Compound  Symmetry  System  Theory  Remark  Result
ZrFe₃Co₂  Imm2  -  MACE-MPA-0 (machine-learned potential)  -  formation energy -0.15 eV per atom
V₈Au  I4/mmm  +2% biaxial strain in the (001) plane, other dimensions held  r²SCAN  -  density of states within about 0.2 eV of the Fermi level 1.015 states/eV per atom; energy relative to the unstrained cell 14.30 meV/atom; mean in-plane stress, positive in tension 7.970 GPa
D022 VAl₃  -  +0.8% uniaxial strain along [100]  r²SCAN  without LO-TO splitting  highest zone-center phonon frequency 397 cm⁻¹
BaCa3Se4  P4/mmm  at 8 GPa  DD-RSH-CAM  -  theoretical smallest direct gap 3.014 eV
Ga₂AlSb₃  P31m  -  PET-OMat-S (machine-learned potential)  -  volume 30.1 Å³ per atom
AuGaTe2  P1  -  LDA  -  formation energy -0.10 eV per atom
HgHBr  P1  -  PET-OMAD-S+D3(BJ) (machine-learned potential)  -  lowest optical phonon at the zone centre (negative if imaginary) -67.81 cm⁻¹
SnGeSiO₆  P312  -  r²SCAN  without LO-TO splitting  highest zone-center phonon frequency 785 cm⁻¹
Cs2Mg2SnTe4  C2/m  -  r²SCAN  -  density 4.500 g/cm³; mean distance to the nearest neighbour 3.067 Å; lattice constant a 17.39 Å; lattice constant b 4.682 Å; lattice constant c 9.021 Å; β of the conventional cell 108.5 °
SrGaBS₄  P4/nbm  -  MACE-MPA-0 (machine-learned potential)  -  formation energy -1.04 eV per atom
InGaAl2P3As  Cm  -  r2SCAN+rVV10  -  theoretical band gap 1.71 eV
CaPbHf2O6  Imm2  -  SevenNet-l3i5 (machine-learned potential)  -  formation energy -2.97 eV per atom